* hydroxylated α-Al2O3(0001), with 15.3 bridging OH per nm², band of the Mo-O stretch of O bonded to two Al and Mo (mixed with the skeletal bend at Al bonded to six O; one mode per cell) at the reacting site after the step O-H* + MoOCl4 → O-MoOCl3* + HCl, 1.4 nm² cell: rev-vdW-DF2 (remark: not checked against measurements; the product may have lower forms; less sure, as it couples to atoms that were held) IR intensity per cell with the field normal to the surface 100 km/mol
* 4H-SiC:N (P63mc, [N] = 1.3×10²¹ cm⁻³, 2.78% of Si sites), periodic neutral impurity centers of C$_{1h}$ symmetry, pseudo-cubic site with a first shell of 4 C, pristine r2SCAN lattice vectors, non-SOC calculation: LAK on r2SCAN geometries (remark: not checked against measurements; another form is close in energy, and other methods may prefer it; the valence band edge is ill-defined) theoretical mean energy of the lowest minority-spin impurity band in the gap (above the valence band edge) 0.29 eV, theoretical bottom of the lowest minority-spin impurity band in the gap (above the valence band edge) -0.17 eV, theoretical top of the lowest minority-spin impurity band in the gap (above the valence band edge) 0.64 eV, lowest in-gap impurity-band occupancy (minority spin) 100 %, share on N of the lowest minority-spin impurity band in the gap 20 %, weight of the lowest minority-spin in-gap impurity band on the atoms neighboring N 27 %
* ZnInGaO4 in R3m, W on In's site, ordered model, charge +3, no free-carrier scattering, 1e20 defects/cm³, averaged over directions: r2SCAN + T-matrix and Boltzmann transport (remark: this method missed its lab check on dopants that give free carriers; the defect's scattering is probably a little low; the change in the bonds probably reaches beyond the atoms calculated; the real, disordered material conducts heat much less well) phonon thermal conductivity at 300 K with defect-induced force-constant changes but no mass difference 16.8 W/m-K
* β-gallium oxide in C2/m, Ni$_\text{Ga}$ defect, 6-fold O-coordinated Ga site, mean distance 2.00 Å, total magnetic moment 1 μB for q = 0 and 2 μB for q = -1: HISS (remark: a lower electronic state was found; such barriers missed their lab check, and real ones can be far lower) classical e⁻ capture barrier (CCD curve crossing, q$_{initial}$ = 0) 0.72 eV, Marcus electron-capture barrier, q = 0 0.81 eV
* monoclinic zirconia in P2$_1$/c, migration of the La interstitial, path: the lowest for long-range travel along one line, charge +3: GGA-PBEsol (remark: not checked against measurements) migration barrier 1.79 eV
* clean Mo(110), reaction Ru(EtCp)2 → C14H17Ru* + H* (by C-H scission; Ru(EtCp)2 = bis(ethylcyclopentadienyl)ruthenium) at a full inhibitor layer of trimethoxy(propyl)silane (bound by Si(nPr)(OMe)3 → SiC5H13O2* + CH2O* + ½ H2; 2.0 per nm²), surface cell area 1.54 nm², p = 10 Pa: transition-state theory on optB88-vdW//r2SCAN+rVV10 (remark: not checked against measurements; an unconfirmed saddle; with estimated vibrations) Arrhenius parameter E$_a$ for the rate constant from the adsorbed state at 250 °C 0.91 eV, log10 k$_{fwd}$ (k$_{fwd}$ in s⁻¹, adsorbed reactant) at 250 °C 4.1, common logarithm of the rate coefficient for the reverse process (per second) at 250 °C 5.3, log10 of the probability of reaction per gas-surface collision at 250 °C -5.8
* gas-phase reaction Sc(tBu)3 → ScH(tBu)2 + Me2C=CH2: PBE0-D3(BJ) magnitude of the imaginary vibrational frequency at the first-order saddle point 473 cm⁻¹, C···H separation in the TS structure for the bond undergoing scission 1.819 Å, Sc···C separation in the TS structure for the bond undergoing scission 2.436 Å, TS Sc-H bond distance (bond being made) 1.883 Å
* CH$_3$CH$_2$CH$_2$CH$_2$* → CH$_3$CH$_2$CH$_2$CH* + H* on Ir(111): harmonic transition-state theory on rev-vdW-DF2 (remark: this method missed its lab check on barriers) log10 k$_{fwd}$ (s⁻¹) at 200 °C 10.3, log10 k$_{fwd}$ (s⁻¹) at 300 °C 10.8, log10 k$_{fwd}$ (s⁻¹) at 400 °C 11.2, log10 of the reverse rate coefficient in s⁻¹ per surface site at 300 °C, for unit coverages of the reacting species 8.4
* amorphous InGaZnO_x (In/Ga/Zn molar ratio 2/1/3), O atom (bonded to 3 In and 1 Zn; 2.83 Å from the defect) at an O vacancy (charge +2; the missing O was bonded to 2 In and 2 Zn; nearest metals Zn at 2.5 Å, Zn at 2.5 Å, In at 2.5 Å, In at 3.0 Å and Zn at 3.1 Å): LAK on r2SCAN geometries (remark: such values missed their lab check; a learned potential made the glass) ¹⁷O quadrupolar coupling constant C_Q -2.65 MHz
* clean Cu(111), reaction C2H5* → C2H4 + H* at a full inhibitor layer of iodoethane (bound by EtI → C2H5* + I*; 2.7 per nm²), 1.48 nm² surface unit cell: transition-state theory on rev-vdW-DF2//r2SCAN+rVV10 (remark: r2SCAN+rVV10 missed its lab check on layers' densities and losses) forward activation energy from the Arrhenius equation at 250 °C 0.65 eV, lg(k$_{forward}$/s⁻¹) at 250 °C 6.5, common logarithm of the rate coefficient for the reverse process (per second) at 250 °C 9.8
* H atom loss from gaseous SiH$_2$(NSi$_2$H$_6$) to form SiH(NSi$_2$H$_6$): r2SCAN-D4//ωB97X-D3(BJ) (remark: not checked against measurements) bond dissociation energy at 0 K 2.55 eV
* cyclo[CH2CH2CH2CH2CH2] adsorbed on N-terminated ε-TaN(10-11): RPBE//rev-vdW-DF2 (remark: the same calculation in rev-vdW-DF2 missed its lab check) binding energy to the surface (negative if bound) 0.05 eV, ΔE$_f$ [CH$_4$(g)/H$_2$(g) reference] 4.15 eV
* bare W(110), one impact of a neutral 25 eV Ar atom, incident along the normal, on a line that passes 1.57 Å from W at the top and 1.69 Å from W at the top, slab at 0 K, depths below the host's highest atom, negative above it: r2SCAN molecular dynamics (remark: one trajectory, not a mean) projectile kinetic energy E$_k$ at time 1.2 fs 25.01 eV, projectile kinetic energy E$_k$ at time 7.1 fs 24.93 eV, projectile kinetic energy E$_k$ at time 13 fs 24.49 eV, projectile kinetic energy E$_k$ at time 19.1 fs 23.16 eV, projectile kinetic energy E$_k$ at time 25.4 fs 19.34 eV, projectile kinetic energy E$_k$ at time 33 fs 8.43 eV
* amorphous SiO$_2$ with 4.1 OH/nm², band of the antisymmetric Si-O stretch of O bonded to two Si (mixed with the rock of CH3 bonded to N; one mode per cell) at the reacting site after the step O-H* + SiMe3(NMe2) → O-SiMe2(NMe2)* + CH4, 1.5 nm² supercell: r2SCAN+rVV10 (remark: one small patch, and a learned potential made the glass; noisy force constants; the product may have lower forms) interatomic force constant along the bond axis, from the Cartesian Hessian 26.1 eV/Å², contrib. of named motion to band 57 %
* monoclinic hafnium oxide, Cd$_\text{Hf}$ defect, net magnetization 0 μB (q = 0), 1 μB (q = -1): HISS (remark: one charge is never the lowest (negative U)) mass-weighted lattice relaxation ΔQ between the 0 and -1 charge states 4.63 amu^½ Å, max. atomic displacement, 0/-1 0.68 Å
* reactant complex of the gas-phase reaction Hf(CH3O)(MeCp)2(CH3) + C6H5OH → Hf(OC6H5)(CH3O)(MeCp)2 + CH4, singlet; second reactant: a molecular model of a phenolic hydroxyl; surface modeled: an oxidised carbon mask, or a resist: ωB97X-D3(BJ) H–C distance (bond formed in the reaction) 4.01 Å, bond order (Mayer) of the H–C bond formed on going from reactants to products 0.00
* amorphous InGaZnO_x (In/Ga/Zn molar ratio 1/3/2), O atom (bonded to 3 In and 1 Zn; 3.88 Å from the defect) at interstitial H (charge -1; as H on metal; nearest metals In at 1.8 Å, Zn at 2.2 Å, Zn at 2.9 Å, Zn at 2.9 Å and Ga at 3.1 Å): HSE06 on r2SCAN geometries (remark: such values missed their lab check; a learned potential made the glass; usually not the lowest form at this charge; includes a lasting rearrangement of the glass) ¹⁷O quadrupolar coupling constant C_Q -2.41 MHz
* fluorinated anatase TiO$_2$(101), with 10.3 F per nm², reaction Ti* + 4 F* + Sn(acac)2(g) → Ti vacancy + TiF3(acac)(g) + SnF(acac)(g) at a top Ti atom (originally bonded to 4 O and 2 F), surface unit cell of 1.16 nm²: RPBE//r2SCAN+rVV10 (remark: r2SCAN+rVV10 missed its lab check on which materials etch) ΔE$_{overall}$ per atom removed 0.92 eV
* w-Al$_{0.75}$Sc$_{0.25}$N:(Mg,O) with Mg substituting 4.17% of cations and O substituting 4.17% of anions, fully relaxed, single Al$_{34}$Sc$_{12}$Mg$_2$N$_{46}$O$_2$ SQS, single domain: r²SCAN (remark: the same calculation in r2SCAN+rVV10 missed its lab check) d33 piezoelectric coefficient 15.7 pm/V, d31 piezoelectric coefficient -5.9 pm/V, d15 piezoelectric coefficient -2.6 pm/V, clamped-film piezoelectric coefficient d33,f along c 9.49 pm/V
* the reaction BC* → B* + C* on Si-terminated IrSi(011) (axes b < a < c): harmonic transition-state theory on RPBE//rev-vdW-DF2 log10 of the reverse rate coefficient in s⁻¹ per surface site at 300 °C, for unit coverages of the reacting species 6.8
* FeOF + F⁺ dissociation channel of isolated FeOF$_2$⁺: ωB97M-V//ωB97X-D3(BJ) (remark: not checked against measurements; the double hybrid and the other functionals disagree; a ground state's spin is unsure; spin-contaminated) dissociation energy D_0 9.14 eV
* interstitial Ru in amorphous Ru$_{50}$Ta$_{50}$, initially placed in the largest voids and relaxed, averaged over sites: r²SCAN (remark: a learned potential made the glass) Q$_B$(Ru), relaxed site -0.83 e, Bader volume of Ru at rest 16.8 Å3, magnetic moment of Ru at rest (not at a saddle point) 0.0 Bohr magnetons, distance from Ru to its nearest neighbor at rest 2.46 Å
* adsorbed cyclic CH(SiCl$_3$)CHCHCHCH on the NiSi(111) surface exposing both Ni and Si: detailed balance with unit sticking on rev-vdW-DF2 (remark: this method missed its lab check on binding energies) log10 of the thermal desorption rate constant k$_{des}$ in s⁻¹ at 200 °C -0.5, log10 of the thermal desorption rate constant k$_{des}$ in s⁻¹ at 300 °C 3.0, log10 of the thermal desorption rate constant k$_{des}$ in s⁻¹ at 400 °C 5.4
* O_i in a-In-Ga-Zn-O (In:Ga:Zn = 2:1:1), site-averaged value: HSE06 (relaxed in HSE06) (remark: a learned potential made the glass; not checked against measurements, and a related check on crystals missed; the RPA puts such levels lower in energy) (2-/0) level's depth below the conduction band minimum 0.88 eV
* intermediate in the aqueous cleavage of the Si-N bond of SiH3-NHSiH3 (a cluster model of hydrogen-rich nitride or polysilazane) by water (helped by H3PO4), 3 further explicit waters, etchant at 1 mol/L, associative path; at this point: adduct: ωB97M-V/SMD//B3LYP-D4 Si-N Wiberg bond order (bond to the leaving group) 0.39, partial charge on the central Si from IAO population analysis 0.94 e, net atomic charge of the leaving N from IAO population analysis -0.94 e, Wiberg bond order of the new Si–O bond 0.43
* Ce-doped antipolar orthorhombic Pbca HfO$_2$ with 6.25% of the cation sites occupied by Ce, coherent with the (001) plane of the polar phase at -3% biaxial strain, in its own most stable orientation, one SQS supercell (Hf$_{30}$Ce$_2$O$_{64}$): HSE06 on r2SCAN+rVV10 geometries (remark: not checked against measurements) energy relative to the polar o-phase (Pca2_1) film -93.5 meV per formula unit
* gas-phase dissociative electron attachment e⁻ + InMe2F → InMe2 + F⁻: r2SCAN-D4//ωB97X-D3(BJ) (remark: not checked against measurements) thermochemical onset at 0 K 1.88 eV
* AlN (wurtzite), Ca content 8.33% and Ti content 8.33% of cation sites, (0001) growth plane, -3% biaxial strain, disorder represented by a single quasi-random Al$_{40}$Ca$_4$Ti$_4$N$_{48}$ supercell: r²SCAN (remark: not checked against measurements) static k value perpendicular to the c-axis at fixed strain 8.66, static dielectric constant along c at fixed strain 10.85
* dissociative ionization of gaseous CF$_3$OCH$_3$ into CH$_3$OCF$_2$ + F⁺ + 2 e⁻ by electron impact, parent molecule: methyl trifluoromethyl ether: PBE0-D3(BJ)//ωB97X-D3(BJ) thermochemical onset at 0 K 22.73 eV
* the gas-phase reaction SeBr2 + NH3 → SeBr(NH2) + HBr: ωB97M(2)//PBE0-D3(BJ) (remark: not checked against measurements; the barrier from the reactants' complex may be much higher) one-step enthalpic barrier at 298 K, measured from the isolated reactants 29.1 kJ/mol
* the reaction CH3C(C)(CH3)NH2* → CH3C(C)(CH2)NH2* + H* on Co(0001): harmonic transition-state theory on RPBE//rev-vdW-DF2 (remark: the barrier may be too low, as DFT didn't follow the whole path) log10 k$_{fwd}$ (s⁻¹) at 200 °C -1.1, log10 k$_{fwd}$ (s⁻¹) at 300 °C 1.2, log10 k$_{fwd}$ (s⁻¹) at 400 °C 2.9, log10 of the reverse rate coefficient in s⁻¹ per surface site at 300 °C, for unit coverages of the reacting species 6.4
* gaseous MoCp2Me, name: bis(cyclopentadienyl)(methyl)molybdenum: binary-encounter-Bethe (BEB) theory on Hartree-Fock orbitals with an ωB97M-V threshold (remark: not checked against measurements; Hartree-Fock's electronic state may differ from DFT's) maximum of the total ionization cross section σ$_{ion}$(E) for electron collisions 30.5 Å², electron energy E$_{max}$ at peak ionization cross section 72 eV